gallium germanium telluride (space group R-3m) / r2SCAN+rVV10, averaged at 300 K / mean hole effective mass mh*: 0.23 m₀
TiGeTe6 (space group C2/m) / r2SCAN+rVV10, averaged at 300 K / mean hole effective mass mh*: 0.32 m₀
natrite (sodium carbonate) / a calculation of effective masses (r2SCAN on HSE06's structure, without spin-orbit coupling) / mean hole effective mass mh*: 3.53 m₀ / conduction-band density of states effective mass: 0.62 m₀ / lightest principal electron mass: 0.59 m₀ / effective electron mass mn* in the direction of largest mass: 0.65 m₀ / energy separation to the next conduction band at the CBM: 1.64 eV / density of states effective mass of holes mdh: 5.18 m₀
MoTeSe (space group Pnnm) / a calculation of effective masses (r2SCAN on HSE06+D3's structure, without spin-orbit coupling) / mean hole effective mass mh*: 1.21 m₀ / conduction-band density of states effective mass: 0.71 m₀ / lightest principal electron mass: 0.34 m₀ / effective electron mass mn* in the direction of largest mass: 0.61 m₀ / energy separation to the next conduction band at the CBM: 0.55 eV / density of states effective mass of holes mdh: 1.25 m₀
4H-tin diselenide / a calculation of effective masses (r2SCAN on HSE06+D3's structure, without spin-orbit coupling) / mean hole effective mass mh*: 0.90 m₀ / minimum eigenvalue of the hole effective-mass tensor: 0.41 m₀ / maximum eigenvalue of the hole effective-mass tensor: 2.20 m₀ / density of states effective mass of holes mdh: 3.48 m₀ / energy separation between the highest and second-highest valence bands at the VBM k-point: 0.44 eV / minimum VB1–VB2 splitting over states near the VBM: 0.06 eV
AgCrSe2 (space group R3m) / r2SCAN+rVV10, averaged at 300 K / mean hole effective mass mh*: 0.95 m₀
zinc-blende CoO (space group F-43m) / r2SCAN, averaged at 300 K / mean hole effective mass mh*: 3.32 m₀
Na3AgS2 (space group Ibam) / r2SCAN+rVV10, averaged at 300 K / mean hole effective mass mh*: 1.50 m₀
LiAlSnS4 (space group I-4) / r2SCAN, averaged at 300 K / mean hole effective mass mh*: 2.82 m₀
α-mercurous molybdate / r2SCAN+D4, averaged at 300 K / mean hole effective mass mh*: 0.68 m₀
manganese phosphorus triselenide (space group R-3) / r2SCAN+rVV10, averaged at 300 K / mean hole effective mass mh*: 2.28 m₀
scandium oxyiodide (space group R-3m) / r2SCAN, averaged at 300 K / mean hole effective mass mh*: 0.66 m₀